Calculated properties

## amorphous ZrO2, Ti on Zr's site
HSE results
remark: this method failed its lab check; a learned potential made the glass
std. dev. of the +1/0 charge transition level (above VBM, over sites): 0.14 eV
std. dev. of the 0/-1 charge transition level (above VBM, over sites): 0.18 eV
std. dev. of the -1/-2 charge transition level (above VBM, over sites): 0.24 eV

## amorphous AlN, O on N's site
HSE results
remark: this method failed its lab check in oxides; a learned potential made the glass; the carrier often lies away from the defect
std. dev. of the +1/0 charge transition level (above VBM, over sites): 0.26 eV
std. dev. of the 0/-1 charge transition level (above VBM, over sites): 0.25 eV
std. dev. of the +1/-1 charge transition level (above VBM, over sites): 0.23 eV